compound  symmetry  method  proportion of κ_lat due to intermode phonon tunnelling at 300 K (Boltzmann transport, r²SCAN+U) [%]  ratio of maximum to minimum directional lattice thermal conductivity at 300 K from the Boltzmann transport equation with r2SCAN+U  minimum over directions of the lattice thermal conductivity κl at 300 K from Boltzmann transport using r2SCAN with a Hubbard U correction [W/m-K]  mean phonon Γ/ω at 300 K (r2SCAN+U BTE) [%]  average lattice thermal conductivity at 300 K from the Boltzmann transport equation with r2SCAN+U [W/m-K]  mean phonon thermal conductivity κph at 300 K and 20 nm grain size calculated using r2SCAN with a Hubbard U correction [W/m-K]
CuBe₄O₄F  P3m1  Boltzmann equation in r2SCAN+U  0.32  4.87  17.07  0.92  61.16  21.9